DD-PBE0 on HSE06 geometries predicts that the Sn–Cu complex (Sn_Si–Cu_i) in Si-I (charge 0, spin 1/2, about C2v symmetry, nucleus: Si with 4 Si at 2.34 to 2.36 Å, 4.77 Å from the atom with the most spin, mean of 2 alike) (remark: probably depends on the cell's size; the isotropic part lacks core polarization) has an isotropic hyperfine interaction with the ²⁹Si nucleus of -50.5 MHz and a ²⁹Si anisotropic hyperfine parameter b (with A∥ = a + 2b) of -1.57 MHz.

PBEsol on HSE06 geometries predicts that the B–F complex (B_Si–F_C) in 4H-SiC (4H polytype, charge +1, spin 1/2, on the hexagonal site of Si and the quasi-cubic site of C, about C1 symmetry, nucleus: Si with 1 F at 1.83 Å and 3 C at 1.83 to 1.85 Å, 3.47 Å from the atom with the most spin) (remark: this charge is never the stable one; the isotropic part lacks core polarization) has an isotropic hyperfine interaction with the ²⁹Si nucleus of -10.1 MHz and a ²⁹Si anisotropic hyperfine parameter b (with A∥ = a + 2b) of -6.66 MHz.

r²SCAN on HSE06 geometries predicts that the N–Si complex (N_O–Si_Al) in alpha-Al2O3 (charge -1, spin 1/2, about C1 symmetry, nucleus: Si with 1 N at 1.68 Å and 2 O at 1.76 to 1.77 Å, part of the defect and with the most spin) (remark: this charge is never the stable one; the isotropic part lacks core polarization) has an isotropic hyperfine interaction with the ²⁹Si nucleus of -2048 MHz and a ²⁹Si anisotropic hyperfine parameter b (with A∥ = a + 2b) of -58.1 MHz.

PBEsol on HSE06 geometries predicts that the Si–H complex (Si_Zr–H_i) in baddeleyite (ZrO2) (charge 0, spin 1/2, about C1 symmetry, nucleus: Si with 3 O at 1.63 to 1.66 Å and 1 Zr at 2.87 Å, part of the defect and with the most spin) (remark: this charge is never the stable one; the isotropic part lacks core polarization) has an isotropic hyperfine interaction with the ²⁹Si nucleus of -980 MHz and a ²⁹Si anisotropic hyperfine parameter b (with A∥ = a + 2b) of -50.1 MHz.

r²SCAN on HSE06 geometries predicts that the S–Na complex (S_O–Na_i) in quartz (SiO2) [P3_221] (charge 0, spin 1/2, about C1 symmetry, nucleus: Si with 3 O at 1.69 to 1.73 Å and 1 S at 2.24 Å, with the most spin) (remark: the isotropic part lacks core polarization) has an isotropic hyperfine interaction with the ²⁹Si nucleus of -1324 MHz and a ²⁹Si anisotropic hyperfine parameter b (with A∥ = a + 2b) of -43.7 MHz.

DD-PBE0 on HSE06 geometries predicts that the C–Mg complex (C_N–Mg_Si) in beta-Si3N4 (charge 0, spin 1/2, on the N site with 3 Si at a mean 1.73 Å, about C1 symmetry, nucleus: Si with 4 N at 1.71 to 1.89 Å, 2.68 Å from the atom with the most spin) (remark: the isotropic part lacks core polarization) has an isotropic hyperfine interaction with the ²⁹Si nucleus of -18.3 MHz and a ²⁹Si anisotropic hyperfine parameter b (with A∥ = a + 2b) of -2.09 MHz.

PBEsol on HSE06 geometries gives the F–La complex (F_O–La_Hf) in zircon-type HfSiO4 (charge -1, spin 1/2, about Cs symmetry, nucleus: Si with 4 O at 1.64 to 1.68 Å, 2.87 Å from the atom with the most spin) (remark: this charge is never the stable one; the isotropic part lacks core polarization) an isotropic hyperfine interaction with the ²⁹Si nucleus of -45.6 MHz and a ²⁹Si anisotropic hyperfine parameter b (with A∥ = a + 2b) of -8.67 MHz.

DD-PBE0 on HSE06 geometries gives Zn substituting for Si (Zn_Si) in zinc-blende Si0.5Ge0.5 [F-43m] (an ordered alloy, charge 0, spin 1, about C3v symmetry, nucleus: Si with 4 Ge at 2.39 to 2.41 Å, 4.68 Å from the atom with the most spin, mean of 3 alike) (remark: probably depends on the cell's size; the isotropic part lacks core polarization) an isotropic hyperfine interaction with the ²⁹Si nucleus of -1.11 MHz and a ²⁹Si anisotropic hyperfine parameter b (with A∥ = a + 2b) of -1.04 MHz.

r²SCAN on HSE06 geometries predicts that Cr substituting for Si (Cr_Si) in sinoite (Si2N2O) (charge -1, spin 3/2, about C1 symmetry, nucleus: Si with 1 O at 1.64 Å and 3 N at 1.69 to 1.74 Å, 2.99 Å from the atom with the most spin) (remark: the isotropic part lacks core polarization) has an isotropic hyperfine interaction with the ²⁹Si nucleus of -10.1 MHz and a ²⁹Si anisotropic hyperfine parameter b (with A∥ = a + 2b) of -0.69 MHz.

PBEsol on HSE06 geometries predicts that the Be–Si complex (Be_C–Si_C) in diamond (C) (charge -1, spin 1/2, about C3v symmetry, nucleus: Si with 3 C at 1.75 Å and 1 Be at 1.86 Å, part of the defect and with the most spin) (remark: the isotropic part lacks core polarization) has an isotropic hyperfine interaction with the ²⁹Si nucleus of -515 MHz and a ²⁹Si anisotropic hyperfine parameter b (with A∥ = a + 2b) of -54.9 MHz.